{"formula": "Ti₂AgAl₃", "sg": "Cmmm, No. 65", "case": "biaxial ε_∥ = +1.5%, (010) plane", "xc": "r2SCAN meta-GGA", "lowest ω_opt(Γ) (< 0 if imaginary) [1/cm]": 111.6}